formula, symmetry, system, functional, remark, result
trigonal Mn2CuTlCl8, "P-3, trigonal", -, r2SCAN+U+rVV10, -, "sizes of spin moments (with spin-orbit coupling, Cu) 0.71 μB; sizes of spin moments (with spin-orbit coupling, Mn) 4.16 μB; net spin moment (with spin-orbit coupling) 8.00 μB per formula unit"
trigonal SnRb2Sb2Se6, "P-3, trigonal", -, r2SCAN+rVV10, -, field gradient Vzz (Sb) -24.6 ×10²¹ V/m²; field gradient's asymmetry (Sb) 0.00; quadrupole coupling size (Sb) 323 MHz; highest NQR line (Sb) 96.8 MHz; field gradient Vzz (Se) -28.1 ×10²¹ V/m²; field gradient's asymmetry (Se) 0.84
monoclinic WCuCsS4, "P2_1/m, monoclinic", -, r2SCAN+rVV10, -, energy above hull 41 meV/atom; cohesive energy 4.52 eV/atom; density 4.48 g/cm³; formation energy with spin-orbit coupling -0.856 eV/atom
GdAgO2, P63/mmc, -, DFT-r2SCAN, -, energy of formation -2.38 eV/atom
Mn2Pt9Sb, P4/mmm, 121Sb Mössbauer spectrum, DFT-r2SCAN, -, isomer shift against InSb (Sb) 0.10 mm/s; quadrupole coupling (Sb) -2.05 mm/s; field gradient Vzz (Sb) 4.68 ×10²¹ V/m²; field gradient's asymmetry (Sb) 0.00
triclinic C9H6N2O5, "P-1, triclinic", -, r2SCAN+rVV10, -, energy of formation -0.44 eV/atom
anti-ReO3-type Na3N, -, -, r2SCAN+rVV10, "metallic, and in good metals electrons carry most of the heat", bulk over shear modulus 1.88; longitudinal sound speed 5.56 km/s; transverse sound speed 3.10 km/s; mean sound speed 3.45 km/s; Debye temperature 347 K; minimum lattice thermal conductivity 0.75 W/(m K)
monoclinic CrInCl6, "C2, monoclinic", -, r2SCAN+U+rVV10, -, elastic constant (C46) -0.9 GPa
rhombohedral ScLa3Sr3Se8, "R-3m, rhombohedral", -, r2SCAN+rVV10, -, mean Bader charge (Sr) 1.46 e; mean Bader charge (La) 1.72 e; mean Bader charge (Sc) 1.79 e; mean Bader charge (Se) -1.41 e
monoclinic Bi3Te2Se2, "C2/m, monoclinic", -, r2SCAN+rVV10, -, bulk modulus 29 GPa
triclinic Au3Ag5S4, "P1, triclinic", -, DFT-r2SCAN, -, mean Bader charge (Ag) 0.41 e; mean Bader charge (Au) 0.06 e; mean Bader charge (S) -0.55 e
tetragonal VHgTl2Cl6, "I4/m, tetragonal", -, r2SCAN+U+rVV10, -, effective density of valence states at 300 K 3.7e+20 per cm³; distance to the next valence band of its spin 0.00 eV; distance to the valence top of the other spin 1.72 eV